Simulation summary

* HfTaNbC3 (space group P3m1), -1.2% biaxial strain in the (11-20) plane: HSEsol+SOC computed band gap 0.00 eV